Simulation summary

At the r²SCAN level, H trapped at a vacancy of Ti in Ti3SiC2 (P63/mmc) (the lowest of the inequivalent Ti sites, H next to 3 Ti, one Si atom moved from its own site to a site of Ti) shows a shortest hydrogen-titanium distance of 1.95 Å and a distance from H to the nearest ideal Si lattice site (vacant) of 1.17 Å.